Computed values

formula & space group & system & theory & remark & volume per atom [Å³/atom] \\
\hline
PBr2 & P-1 & - & vdW-DF-C09 & - & 28 \\
orthorhombic TiAgCu$_2$ & Pmm2, No. 25 & - & SevenNet-0 (machine-learned potential) & - & 15 \\
tetragonal LiAgCrO$_4$ & I$\bar{4}$, No. 82 & - & GGA-PBEsol & - & 14 \\
Cs2MoF6 & P-3m1 & - & BLYP & - & 21 \\
Zr2GeC MAX phase & P63/mmc & +0.75% biaxial strain in the (0001) plane & PET-OMAD-S (machine-learned potential) & - & 16 \\
Zr4SnS10 & C2/m & - & GFN1-xTB (tight binding) & doubtful: it relaxed to a cell whose proportions differ from the given one's by over 8% & 21 \\
InGaP2 & P3m1 & - & BEEF-vdW & - & 24 \\
rhombohedral ScAuTe$_2$ & R$\bar{3}$m, No. 166 & - & r2SCAN+rVV10 & - & 26 \\